Calculated properties

The reaction O-H* + HfCp(NMe2)3 → O-Hf(C5H5)(NMe2)2* + HNMe2 (HfCp(NMe2)3 = (cyclopentadienyl)tris(dimethylamido)hafnium) at a full inhibitor layer of CF3COOH (bound by CF3COOH + OH* → C2O2F3* + H2O; 4.2 per nm²) on amorphous HfO2 with 6.7 OH per nm² (1.19 nm² cell) was studied in optB88-vdW//r²SCAN+rVV10 (remark: not checked against measurements; an unconfirmed saddle; one patch of a glass that a learned potential made), where its transition-state energy referenced to the reactants at infinite separation equals 0.49 eV, its transition-state energy relative to the adsorbed state equals 1.49 eV and its shift of the transition-state energy by the inhibitor, inhibited less uninhibited surface, each at its best site equals 2.23 eV.
Pd₃Li₂B (No. 212) (cell and coordinates from the r²SCAN meta-GGA) was studied in DFT-PBEsol, where its ⟨vF⟩ equals 3.38 ×10⁵ m/s.
anatase-phase TiO₂ in which 1 Al and 1 V replace Ti atoms in a cell of 16 formula units (most stable configuration found, cell and ions fully relaxed, P1 symmetry, ideal anatase axes (a ≤ b), single-domain response at fixed strain, T = 0 K) was studied in DFT (LDA) (remark: the same calculation in r2SCAN+rVV10 missed its lab check; the cell is polar, so this may be a frozen ferroelectric's response), where its orientationally averaged static dielectric constant equals 42.3, its total (electronic + ionic) dielectric constant along a equals 51.6, its zero-frequency dielectric constant for E ∥ b equals 46.1 and its static relative permittivity along the c axis equals 29.2.
Rh ad-cluster of 6 atoms on Ag(111) (most stable configuration found, no reaction with the surface) was studied in DFT-PBEsol (remark: the same calculation in r2SCAN+rVV10 missed its lab check), where its energy released per atom when isolated adatoms aggregate into the cluster (positive if exothermic) equals 1.51 eV, its ΔE for detaching one adatom to infinite separation on the surface equals 2.02 eV, its formation energy per atom with respect to bulk metal equals 1.76 eV, its cohesive energy per atom of the adsorbed cluster, including its bonding to the surface, vs. free atoms (positive = bound) equals 4.91 eV, its fragmentation energy into adsorbed clusters of 4 and 2 atoms equals 2.38 eV and its fragmentation energy into adsorbed clusters of 3 and 3 atoms equals 2.42 eV.
gaseous AlH2(CH2CHCH2) (p = 10 Pa, p(N₂) = 100 Pa) was studied in unimolecular rate theory on r²SCAN-D4//PBE0-D3(BJ) (remark: the same calculation in ωB97M-V missed its lab check on main-group rates), where its log₁₀ of the overall single-step unimolecular decomposition rate (s⁻¹) at 100 °C equals -6.2, its log₁₀ of the overall single-step unimolecular decomposition rate (s⁻¹) at 200 °C equals -1.7, its log₁₀ of the overall single-step unimolecular decomposition rate (s⁻¹) at 300 °C equals 1.0, its log₁₀ of the overall single-step unimolecular decomposition rate (s⁻¹) at 400 °C equals 2.7 and its T(k_tot = 0.01 s⁻¹) for one-step unimolecular decomposition equals 190 °C.
atomic Si adsorbed on Si/Ti-terminated C54-TiSi2(131) (axes a < b < c) was studied in rev-vdW-DF2, where its shortest Si-Si bond length at the adsorbate/surface interface equals 2.40 Å and its d(Si_ads–Ti_surf), shortest equals 2.80 Å.
Tungsten at the indium position in AlIn₃As₄ (No. 215) (ordered phase of the alloy) was studied in r²SCAN+rVV10 with HSE06 band edges (remark: a further charge may be stable), where its lowest charge state that is stable equals 0.00 e.
Within DFT-r2SCAN, a Zn atom (bonded to 4 O; 3.84 Å from the defect) at an O vacancy (charge +2; the missing O was bonded to 2 Ga and 1 Zn; nearest metals Zn at 1.8 Å, Ga at 2.2 Å, Ga at 2.3 Å, Zn at 2.9 Å and Zn at 3.4 Å) in glassy InGaZnO₄ (remark: such values missed their lab check; a learned potential made the glass) is found to have a QCC C_Q for Zn-67 of 24.3 MHz and an asymmetry parameter η of the electric field gradient tensor of 0.73.
Within PBE0-D3(BJ), the gas-phase reaction Mg(hfac)2 + H2O → Mg(OH)(hfac) + Hhfac (hfac: hexafluoroacetylacetonato) (remark: not checked against measurements) is found to have an enthalpy change of the reaction at 298 K of 158.3 kJ/mol and a ΔrS(298 K, 1 bar) of 70 J/(mol K).
gaseous CoCl2(thf) (thf: tetrahydrofuran) was studied in ωB97M-V//PBE0-D3(BJ), where its spin multiplicity of the ground state equals 4.
Within LAK on r²SCAN geometries, a Ga atom (bonded to 4 O; to 6 O without the defect; 2.22 Å from the defect) at an O vacancy (charge 0; the missing O was bonded to 2 In, 1 Ga and 1 Zn; nearest metals In at 1.8 Å, In at 1.9 Å, Ga at 2.2 Å, Zn at 2.5 Å and Ga at 3.6 Å) in amorphous multicomponent oxide with In, Ga and Zn cations in a mole ratio of 1:3:2 (remark: such values missed their lab check; a learned potential made the glass) is found to have a ⁷¹Ga C_Q of 27.2 MHz.
the Fe + In system (two neutral atoms in free space) (lowest electronic state found, relative to the separated-atom limit) was studied in scalar-relativistic ωB97M-V (remark: not checked against measurements), where its pair potential V(r) at r = 0.7 Å equals 602.1 eV, its pair potential V(r) at r = 0.8 Å equals 364.8 eV, its pair potential V(r) at r = 0.9 Å equals 233.2 eV, its pair potential V(r) at r = 1 Å equals 151.9 eV, its pair potential V(r) at r = 1.1 Å equals 99.95 eV and its pair potential V(r) at r = 1.2 Å equals 65.76 eV.
an isolated pair of neutral Ca and Ag atoms (lowest electronic state found, positive if the Ag end is positive) was studied in scalar-relativistic r²SCAN, where its dipole moment at R = 2 Å equals -1.09 D, its dipole moment at R = 2.2 Å equals -1.32 D and its dipole moment at R = 2.4 Å equals -1.62 D.
Within r²SCAN+rVV10, the reaction HfCl3* → HfCl2* + Cl* (further dissociation; following HfCl4 → HfCl3* + Cl*; the grafted Hf is bonded to three O of the surface) on adsorbate-free α-Al₂O₃(0001) surface (cell cross-section 1.37 nm² parallel to the surface) is found to have a q_Bader of the reacting O atom at the TS of -1.72 e, a q_Bader of the reacting Al atom at the TS of 2.55 e, a q_Bader of the reacting Hf atom at the TS of 2.56 e and a q_Bader of the reacting Cl atom at the TS of -0.83 e.
Oxygen in an interstitial position next to beryllium at the silicon position in 4H-silicon carbide (No. 186) (4H polytype, charge -2, Cs symmetry, local vibrational mode: the 3rd highest of 5, mostly of atoms other than the defect's O and Be, in a phonon gap) was studied in HSE06 at r²SCAN's lattice (remark: its lab check passed, but had no case like this), where its harm. freq. equals 701 cm⁻¹.
the B + Si system (two neutral atoms in free space) (lowest-lying state found, unrestricted orbitals) was studied in scalar-relativistic r²SCAN, where its net number of unpaired electrons at 1.5 Å equals 3 and its net number of unpaired electrons at 1.6 Å equals 3.
the reaction Mo((CH3)3CN)2Cl* → Mo((CH3)3CN)Cl* + (CH3)3CN* on Mo(110) was studied in r²SCAN+rVV10//rev-vdW-DF2 (remark: the same calculation in rev-vdW-DF2 missed its lab check; the saddle has no imaginary mode on a rigid slab), where its forward barrier Ea,fwd, referenced to the adsorbed reactant equals 0.13 eV.
Within r²SCAN+rVV10, rutile TiO2 with 1 Si for Ti in 8 formula units ((001) film at +2% biaxial strain, space group C2) (remark: not checked against measurements) is found to have an ECoN(Si) of 5.2, a greatest distance of any Si atom from its ideal site of 0.19 Å and a greatest distance of any O atom from its ideal site of 0.18 Å.
gaseous MoO2(OMe)⁻ (singlet, anion of: methoxodioxomolybdenum) was studied in ωB97X-D3(BJ), where its shortest centre–ligand Mo–O bond distance equals 1.718 Å, its longest centre–ligand distance r_max(Mo–O) equals 1.915 Å, its narrowest O–Mo–O angle equals 118 degrees and its max. bond angle O-Mo-O equals 122 degrees.
Within LAK on r²SCAN geometries, an O atom (bonded to 2 In and 2 Zn; 2.71 Å from the defect) at interstitial H (charge -1; as H on metal; nearest metals Zn at 1.7 Å, Zn at 1.8 Å, In at 2.6 Å, In at 2.9 Å and Ga at 3.0 Å) in amorphous multicomponent oxide with In, Ga and Zn cations in a mole ratio of 5:1:6 (remark: such values missed their lab check; a learned potential made the glass; usually not the lowest form at this charge) is found to have a ¹⁷O quadrupolar coupling constant C_Q of 2.15 MHz.
Within r²SCAN+rVV10 on rescaled PBEsol geometries, nickel disilicide(021) surface (structure: fluorite (C1), reconstruction: none, vicinal to: (111), terrace termination: full Si-Ni-Si layer, edge termination: lowest in PBEsol energy at mid-range μ, least coordinated atom: Si (CN 6), Si surplus over bulk and terraces: 1 per period) (remark: not checked against measurements) is found to have a surface energy γ (chemical potentials midway between the pure elements' limits) of 1.68 J/m².
Ga (single atom) / free-standing pristine hexagonal SiO₂ bilayer was studied in HSE06+rVV10 on r²SCAN+rVV10 geometries (remark: not checked against measurements), where its ΔE‡ for passage through the sheet, relative to the landing site equals 0.81 eV.
Within DFT-HSE06, Zr on B's site in zinc-blende BP (F-43m) (remark: this method missed its lab check on levels) is found to have a no-phonon line energy for hole trapping by the defect in charge state 0 of 1.65 eV.
Within DFT-r2SCAN, phosphorus at the oxygen position in β-gallium oxide (No. 12) (charge -1, on the O site with 3 Ga at 1.84 to 1.94 Å, atom: P with 5 Ga at 2.19 to 2.72 Å and 4 O at 2.82 Å, part of the defect) is found to have a QTAIM atomic charge of P in the ground state of -0.98 e.